Computed values

RbBr3 in P-1 was studied in PBEsol, where its volume equals 41.4 Å³/atom.